- In5AlP4As2 (P3m1, #156): GFN1-xTB (tight binding) (remark: without LO-TO splitting) ω_max(Γ) 467 cm⁻¹
- Ti2MoGa (P4/mmm, #123): PET-OMat-S (machine-learned potential) (remark: without LO-TO splitting) ω_max(Γ) 289 cm⁻¹
- Cu2HgPbSe2Te2 (Fmm2): PET-OMAD-S (machine-learned potential) (remark: without LO-TO splitting) ω_max(Γ) 194 cm⁻¹
- CuInGa4S8 (P-42m, #111): DFT-r2SCAN (remark: without LO-TO splitting) ω_max(Γ) 384 cm⁻¹
- potassium orthovanadate (I-42m, #121), (001)-plane biaxial strain: -2%: DFT-r2SCAN (remark: without LO-TO splitting) ω_max(Γ) 833 cm⁻¹
- LaBi2O4Cl (P4/mmm, #123): DFT-PBEsol (remark: without LO-TO splitting) ω_max(Γ) 505 cm⁻¹
- YLuV2O8 (I-4m2, #119): CHGNet 0.3.0 (machine-learned potential) (remark: without LO-TO splitting) ω_max(Γ) 849 cm⁻¹
- MgSc2GeO6 (R3, #146): DFT-r2SCAN (remark: without LO-TO splitting) ω_max(Γ) 671 cm⁻¹
- NaFePb2O6 (R3, #146): DFT-PBEsol (remark: doubtful; without LO-TO splitting) ω_max(Γ) 584 cm⁻¹
- Sr2AuCu (Fm-3m, #225): SevenNet-l3i5 (machine-learned potential) (remark: without LO-TO splitting) ω_max(Γ) 116 cm⁻¹
- AgCdAlS3 (Cm, #8): SevenNet-0 (machine-learned potential) (remark: without LO-TO splitting) ω_max(Γ) 436 cm⁻¹
- InGa3Sb4 (P-43m): DFT-PBEsol (remark: without LO-TO splitting) ω_max(Γ) 207 cm⁻¹